{"compound": "Mo₂Se₃Te", "space_group": "P3m1", "system": "+1.2% biaxial strain in the (0001) plane", "method": "DFT-LDA", "remark": "doubtful: the gap is so narrow that the bands may be inverted", "hole mass (harmonic mean over directions) [m_e]": 1.004}
{"compound": "NaLiCl₂", "space_group": "P4/mmm", "method": "TPSS", "hole mass (harmonic mean over directions) [m_e]": 1.272, "shear modulus (Hill average) [GPa]": 17.55, "Young's modulus (Hill average) [GPa]": 43.24, "elastic constant C11 [GPa]": 50.38, "elastic constant C12 [GPa]": 17.23}
{"compound": "Ba₃HfSn₂O₉", "space_group": "P4/mmm", "method": "SCAN", "remark": "doubtful", "hole mass (harmonic mean over directions) [m_e]": 1.499}
{"compound": "Al₃B₅N₈", "space_group": "Imm2", "system": "at 3 GPa", "method": "rev-vdW-DF2", "remark": "doubtful", "hole mass (harmonic mean over directions) [m_e]": 1.176}
{"compound": "hafnium germanate", "space_group": "Cmmm", "method": "GGA-PBEsol", "hole mass (harmonic mean over directions) [m_e]": 1.730}
{"compound": "In₃B₅N₈", "space_group": "Pmm2", "method": "rev-vdW-DF2", "remark": "doubtful", "hole mass (harmonic mean over directions) [m_e]": 0.329}
{"compound": "BiSb₃S₆", "system": "2D slab", "method": "GGA-PBE", "hole mass (harmonic mean over directions) [m_e]": 4.553}
{"compound": "HfSn3O8", "space_group": "C222", "system": "-2.25% biaxial strain in the (001) plane, other dimensions held", "method": "GGA-PBEsol", "remark": "doubtful", "hole mass (harmonic mean over directions) [m_e]": 2.516}
{"compound": "InAlO₃", "space_group": "R32", "method": "revPBE", "remark": "doubtful", "hole mass (harmonic mean over directions) [m_e]": 5.328}
{"compound": "BaMgTe2O7", "space_group": "Ama2", "method": "GGA-PBE", "remark": "doubtful", "hole mass (harmonic mean over directions) [m_e]": 1.823}
{"compound": "titanium orthosilicate", "space_group": "F4̄3m", "method": "WC", "remark": "doubtful", "hole mass (harmonic mean over directions) [m_e]": 1.643}
{"compound": "Sn₂ZnO₃", "space_group": "Cmm2", "method": "PBE+D3(BJ)+U", "hole mass (harmonic mean over directions) [m_e]": 0.395}
{"compound": "Cd₂SSe", "space_group": "P3m1", "method": "GGA-PBEsol", "hole mass (harmonic mean over directions) [m_e]": 0.230}
{"compound": "Ba₃ZrTi₂O₉", "space_group": "Pmm2", "system": "at 6 GPa", "method": "GGA-PBE", "remark": "doubtful", "hole mass (harmonic mean over directions) [m_e]": 1.199}
{"compound": "Ga₅P₂As₃", "space_group": "Imm2", "method": "WC", "hole mass (harmonic mean over directions) [m_e]": 0.131}
{"compound": "ZnSiN2", "space_group": "R3m", "system": "at 15 GPa", "method": "GGA-PBEsol", "hole mass (harmonic mean over directions) [m_e]": 0.668}
{"compound": "Sc₂InAlN₄", "space_group": "R3m", "method": "GGA-PBE", "hole mass (harmonic mean over directions) [m_e]": 0.611}
{"compound": "Mg2SiO4", "space_group": "Fd-3m", "system": "-1% biaxial strain in the (001) plane", "method": "GGA-PBE", "remark": "doubtful", "hole mass (harmonic mean over directions) [m_e]": 8.751}
{"compound": "TlAl₂P₃", "space_group": "I4̄m2", "method": "GGA-PBE", "hole mass (harmonic mean over directions) [m_e]": 0.220, "shear modulus (Hill average) [GPa]": 38.07, "Young's modulus (Hill average) [GPa]": 96.62, "elastic constant C11 [GPa]": 130.6, "elastic constant C12 [GPa]": 28.80}
{"compound": "WMo₃S₈", "space_group": "P6̄m2", "method": "rVV10", "hole mass (harmonic mean over directions) [m_e]": 0.789, "shear modulus (Hill average) [GPa]": 36.52, "Young's modulus (Hill average) [GPa]": 90.59, "elastic constant C11 [GPa]": 211.2, "elastic constant C12 [GPa]": 54.57}
{"compound": "MoWTe₄", "space_group": "C2/m", "system": "+3.6% uniaxial strain along [010]", "method": "rev-vdW-DF2", "remark": "doubtful", "hole mass (harmonic mean over directions) [m_e]": 1.295, "energy relative to the unstrained cell [meV/atom]": 10.89}
{"compound": "MnZnC₂O₆", "space_group": "R3̄", "method": "GGA-PBEsol", "remark": "doubtful", "hole mass (harmonic mean over directions) [m_e]": 3.357}
{"compound": "Sc₂PbSnO₆", "space_group": "R3", "system": "+6.75% shear strain between [1-100] and [11-20]", "method": "r²SCAN", "remark": "doubtful", "hole mass (harmonic mean over directions) [m_e]": 2.235}
{"compound": "InAl₄N₅", "space_group": "R3̄m", "system": "-0.75% biaxial strain in the (0001) plane", "method": "GGA-PBEsol", "hole mass (harmonic mean over directions) [m_e]": 0.647, "energy relative to the unstrained cell [meV/atom]": 2.139, "mean in-plane stress, positive in tension [GPa]": -4.831}
{"compound": "PbGe5C6", "space_group": "P3m1", "method": "GFN1-xTB (tight binding)", "hole mass (harmonic mean over directions) [m_e]": 0.894, "shear modulus (Hill average) [GPa]": 95.38, "Young's modulus (Hill average) [GPa]": 236.5, "elastic constant C11 [GPa]": 289.0, "elastic constant C12 [GPa]": 90.27}
{"compound": "Rb₃NbO₈", "space_group": "I4̄2m", "method": "GGA-PBE", "remark": "doubtful", "hole mass (harmonic mean over directions) [m_e]": 4.607}
{"compound": "InGa3Al2N6", "space_group": "Pm", "system": "+2% uniaxial strain along [010]", "method": "r²SCAN", "remark": "doubtful", "hole mass (harmonic mean over directions) [m_e]": 0.526}
{"compound": "ScGaTe3", "space_group": "P3m1", "system": "on the lattice of ScInTe3", "method": "r2SCAN+D3(BJ)", "remark": "doubtful: the gap is so narrow that the bands may be inverted", "hole mass (harmonic mean over directions) [m_e]": 0.733}
{"compound": "Zn2SSe", "space_group": "P3m1", "system": "+0.8% biaxial strain in the (0001) plane", "method": "GGA-PBEsol", "hole mass (harmonic mean over directions) [m_e]": 0.331, "energy relative to the unstrained cell [meV/atom]": 1.005, "mean in-plane stress, positive in tension [GPa]": 1.106}
{"compound": "Ag₃YBr₆", "space_group": "Fm3̄m", "system": "on the lattice of Na3YBr6", "method": "r²SCAN", "hole mass (harmonic mean over directions) [m_e]": 0.691}
{"compound": "AgCd₂InS₄", "space_group": "Pmn2₁", "method": "GGA-PBEsol", "hole mass (harmonic mean over directions) [m_e]": 0.282}
{"compound": "Mg2SnGeO6", "space_group": "R3", "system": "-1% biaxial strain in the (11-20) plane", "method": "GGA-PBE", "remark": "doubtful", "hole mass (harmonic mean over directions) [m_e]": 2.061}